{"formula": "spinel CdTm2S4", "case": "evaluated at temperature T = 300 K", "xc": "r2SCAN", "κph [W/mK]": 6.9, "κ_lat without phonon-isotope scattering [W/mK]": 7.0, "polycrystalline lattice thermal conductivity (100 nm grain size) [W/mK]": 2.8, "thermal diffusivity due to phonons [mm²/s]": 4.4, "CV per unit volume [MJ/(m³ K)]": 1.57, "heat-capacity-weighted relative anharmonic linewidth (% of phonon frequency)": 1.6}
{"formula": "TiSnGeO6", "sg": "P-31c", "case": "holes", "xc": "r²SCAN+SOC", "maximum power factor divided by relaxation time at 300 K [×10¹⁰ W/(m K² s)]": 16, "maximum power factor divided by relaxation time at 600 K [×10¹⁰ W/(m K² s)]": 31, "maximum power factor divided by relaxation time at 900 K [×10¹⁰ W/(m K² s)]": 37}
{"formula": "CuBi2KS4", "sg": "Cmc21", "xc": "r2SCAN", "remark": "signs depend on the cell's orientation", "lattice-mediated part of the Pockels coefficient r33 [pm/V]": 33.6, "lattice-mediated part of the Pockels coefficient r23 [pm/V]": 7.39, "lattice-mediated part of the Pockels coefficient r51 [pm/V]": 5.35, "lattice-mediated part of the Pockels coefficient r42 [pm/V]": 1.57, "lattice-mediated part of the Pockels coefficient r13 [pm/V]": -1.14}
{"formula": "CaLaO4B", "sg": "Pnma", "xc": "r2SCAN", "volume per atom [Å3/atom]": 14.4}